Calculated properties

Within SCAN, defect chalcopyrite zinc gallium sulfide in I$\bar{4}$ (ε$_{biax}$ = -2% in the (001) plane) is found to have an average electron effective mass of 0.25 m₀.
Within PBEsol, a two-dimensional (2D) nanosheet of SbNbC$_{2}$ (uniaxial strain of +2.4% in the sheet plane, transverse to the shortest primitive vector, no Poisson relaxation) is found to have a nearest-neighbor distance averaged over all atoms of 2.095 Å, a z$_{max}$ − z$_{min}$ of the atomic positions of 3.602 Å, a smallest first-neighbour distance of niobium of 2.029 Å and a longest Nb–neighbour distance in the first coordination sphere of 2.101 Å.
Within PBEsol+D3, ordered Bi$_{2}$Se$_{0.75}$S$_{0.25}$ in P3m1 (remark: doubtful: it includes the strain energy of another functional's geometry) is found to have a formation energy per atom of -0.17 eV per atom.
Within MACE-MPA-0 (machine-learned potential), Te$_{3}$SeO$_{12}$ in P4/m (under 5 GPa) is found to have a V/N of 12.5 Å³ per atom.
caesium silver bismuth chloride double perovskite (ε$_{biax}$ = -3.6% in the (111) plane) was studied in GLLB-SC, where its average electron effective mass equals 0.38 m₀.
Nd$_{2}$NiZn$_{4}$Ga$_{4}$ in P4/mmm was studied in PBE, where its formation energy per atom equals -0.35 eV per atom.
Within LDA, a two-dimensional (2D) nanosheet of SnSSe (remark: doubtful) is found to have a CBM depth below vacuum of 5.37 eV.
Within r²SCAN+rVV10, ilmenite-type SnMnO$_{3}$ (under 7.5 GPa) is found to have a net magnetic moment μ of 0.00 μB per atom.
In experiments on Mo2N (phase not stated), the band gap is 0 eV (a metal, no gap). Within r2SCAN, dimolybdenum nitride (Mo$_{2}$N) in P$\bar{3}$1m is found to have a theoretical band gap of 0.00 eV.
Experiment gives SnO2 (tetragonal) a band gap of 3.6 eV (bulk value). Within HSE06, anatase-type SnO2 in I41/amd is found to have a theoretical band gap of 3.27 eV.
Within MACE-MPA-0 (machine-learned potential), TaCoGe$_{2}$Si$_{2}$ in R3m is found to have a lowest optical-branch frequency at the BZ center (negative for an imaginary mode) of 94.42 cm^-1.
TiNiAl in Amm2 was studied in SCAN, where its net magnetic moment μ equals 0.29 μB per atom.